First-principles data

We ran r²SCAN+rVV10 on the reaction Hf-O + NH3 → Hf-NH2 + H-O of one molecule with one Hf-O bond in a-HfSiO4 (molecule adsorbed but not yet reacted at one 2.16 Å bond chosen as representative, with 7 O around the target Hf and 3 Hf around the leaving O, at 90° and 147° to the bond) (remark: a learned potential made the glass; other bonds change too) and found that its d(Hf–O) between the attacked and leaving atoms is 2.17 Å, its Hf···N separation of the attacked centre and the guest molecule's N is 4.52 Å, its internuclear distance r from the transferred H to the N of the attacking molecule is 1.04 Å and its interatomic distance between the departing O and the migrating H is 3.76 Å.
We ran r²SCAN+rVV10 on the reaction Hf-O + HF → Hf-F + H-O of one molecule with one Hf-O bond in a-HfO2 (in the product state for one representative 2.01 Å Hf–O bond, attacked Hf initially coordinated by 5 O, leaving O by 3 Hf at 104° and 137° to that bond) (remark: a learned potential made the glass; other bonds change too; the molecule splits at another bond first; the attacked bond doesn't fully break) and found that its d(Hf–O) between the attacked and leaving atoms is 2.18 Å, its Hf···F separation of the attacked centre and the guest molecule's F is 2.04 Å, its internuclear distance r from the transferred H to the F of the attacking molecule is 3.50 Å and its interatomic distance between the departing O and the migrating H is 0.97 Å.
When the reaction Hf-O + H2O → Hf-OH + H-O of one molecule with one Hf-O bond in amorphous Hf2Si2O5N2 (at one 2.36 Å bond picked as typical, with the attacked Hf bonded to 6 O and 1 N, and the leaving O to 3 Hf at angles of 91° and 124° to the bond, with the molecule beside it, before it reacts) is calculated with r²SCAN+rVV10 (remark: a learned potential made the glass), the d(Hf–O) between the attacked and leaving atoms is 2.31 Å, the Hf···O separation of the attacked centre and the guest molecule's O is 2.32 Å, the internuclear distance r from the transferred H to the O of the attacking molecule is 0.97 Å and the interatomic distance between the departing O and the migrating H is 3.21 Å.
When the reaction Hf-O + HF → Hf-F + H-O of one molecule with one Hf-O bond in a-HfAl2O5 (at one 2.01 Å bond picked for a low transition state, with the attacked Hf bonded to 6 O, and the leaving O to 2 Al and 1 Hf at angles of 107° and 136° to the bond, in the product) is calculated with r²SCAN+rVV10 (remark: a learned potential made the glass; other bonds change too; the molecule falls apart with no barrier; the attacked bond doesn't fully break), the d(Hf–O) between the attacked and leaving atoms is 2.22 Å, the Hf···F separation of the attacked centre and the guest molecule's F is 2.08 Å, the internuclear distance r from the transferred H to the F of the attacking molecule is 1.54 Å and the interatomic distance between the departing O and the migrating H is 1.01 Å.